Simulation summary

Compound; Symmetry; Case; Theory; Remark; Result; experiment
MnTe (manganese(II) telluride); F-43m; -; WC; -; "density of states within about 0.2 eV of the Fermi level 0.607 states/eV per atom; mean Fermi velocity 2.045 10⁵ m/s; spin polarisation near the Fermi level -57.00 %; largest spin moment on one atom 4.303 μB"; MnTe (NiAs type, P63/mmc): ordered moment = 5 μB (for Mn)
NiPd4In; Cmmm; -; r²SCAN; -; "lattice constant a 4.009 Å; lattice constant b 11.18 Å; lattice constant c 4.007 Å; density 11.08 g/cm³; mean distance to the nearest neighbour 2.705 Å; shortest distance from Pd to its first shell of neighbours 2.704 Å"; -
VNO₂F₆; C2/m; -; r2SCAN+D3(BJ); doubtful; hole mass (harmonic mean over directions) 6.552 m_e; -
LiCoN; Pmn2₁; -; TPSS; -; density of states within about 0.2 eV of the Fermi level 0.496 states/eV per atom; -
CrFeH; Pmma; -0.75% biaxial strain in the (100) plane; HSE; -; density of states within about 0.2 eV of the Fermi level 0.484 states/eV per atom; -
AgAl₃As₂Se₂; P-4m2; -; r2SCAN+D4; -; volume 23.5 Å³/atom; -
C5H4Cl2OS2; C2/c; -; rVV10; -; lowest optical phonon at the zone centre (negative if imaginary) 49.09 cm⁻¹; -
Ru₃Co₂Al₅; R-3m; at 12 GPa; GGA-PBEsol; -; density of states within about 0.2 eV of the Fermi level 0.621 states/eV per atom; -
Y₃PdIn₅; P-62m; -1.5% uniaxial strain along [1-100]; HSE; -; "density of states within about 0.2 eV of the Fermi level 0.242 states/eV per atom; energy relative to the unstrained cell 1.822 meV/atom; uniaxial stress, positive in tension -1.682 GPa"; -
FePt₅; P4/mmm; -; r²SCAN; -; formation energy -0.15 eV/atom; -
Cd₂Be₃O₅; I-4m2; -; MACE-MPA-0 (machine-learned potential); -; lowest optical phonon at the zone centre (negative if imaginary) 58.42 cm⁻¹; -
Cd₂Pb₂Sb₃P; C2; -; r²SCAN; doubtful: it includes the strain energy of another functional's geometry; formation energy 0.01 eV/atom; -
ordered MoS₀.₅Te₁.₅; P-6m2; P3m1 order with 12% unlike pairs; rev-vdW-DF2; doubtful: a label or description may not fit the structure that was computed; energy relative to the P3m1 order with 22% unlike pairs 10.48 meV/atom; -
H₄Pb₂CuO₄Br₂; P4mm; -; GGA-PBEsol; doubtful: the gap is so narrow that the bands may be inverted; mean electron effective mass 0.78 m_e; -
HfTiSSe2Te; Pm; +6.75% shear strain between [001] and [010]; r2SCAN+D3(BJ); doubtful: the cells may differ in a second way, such as a distortion that only some of them made, so their differences needn't come from the stated change; "mean distance to the nearest neighbour 2.539 Å; shortest distance from Hf to its first shell of neighbours 2.494 Å; longest distance from Hf to its first shell of neighbours 2.875 Å"; -
Cd2Hg3ZnTe6; Cm; at 4 GPa; r2SCANh; -; computed band gap 0.94 eV; -
PtPdAuGa; P4mm; -; PET-OMAD-S (machine-learned potential); -; volume 15.0 Å³/atom; -
CrCo₇; P4/mmm; +3% biaxial strain in the (001) plane; GGA-PBEsol; doubtful; net magnetic moment 0.97 μB/atom; -
Ca₂Ag₇AuP₄; Pm; -1.2% biaxial strain in the (001) plane; GGA-PBEsol; -; volume 17.7 Å³/atom; -
Cu₂Cd₂PSb; R3m; -; DFT-LDA; doubtful: it includes the strain energy of another functional's geometry; formation energy 0.17 eV/atom; -
Ag₂HgSnSe₂Te₂; C2; -; HSE; -; computed band gap 0.39 eV; -
Pt₅Ag₃; Amm2; -1% biaxial strain in the (001) plane; HSE; -; computed band gap 0.00 eV; -
CaO4; C2/c; -; SevenNet-l3i5 (machine-learned potential); doubtful: it relaxed to a cell whose proportions differ from the given one's by over 8%; bulk modulus 81 GPa; -
Sr₂Ni₃Ag₄; Fmmm; -; GGA-PBEsol; without LO-TO splitting; highest zone-center phonon frequency 200 cm-1; -
NbNi₃Ge₂; P6₃/mmc; -; r²SCAN; -; volume 12.8 Å³/atom; -
Cu2HgSiS4; I-42m; -; TPSS; -; computed smallest direct gap 0.516 eV; -
Ti3Ru2Ir; I4/mmm; -1.2% biaxial strain in the (001) plane; GGA-PBEsol; -; "density of states within about 0.4 eV of the Fermi level 0.809 states/eV per atom; energy relative to the unstrained cell 4.772 meV/atom; mean in-plane stress, positive in tension -4.330 GPa"; -
ordered In₀.₆Al₀.₄P; R3m; -; PET-OMat-S (machine-learned potential); -; volume 24.1 Å³/atom; -
MoMnOsZn; F-43m; -; TM; doubtful: it includes the strain energy of another functional's geometry; formation energy 0.12 eV/atom; -
Pb₅CdSn₂Se₈; Cm; -; N12; -; hole mass (harmonic mean over directions) 0.262 m_e; -
RuCu3Al4; P4/mmm; -; rMS-RPBEl; -; computed band gap 0.00 eV; -
Zr3PdNi3P4; Pm; -; HSE; -; computed band gap 0.00 eV; -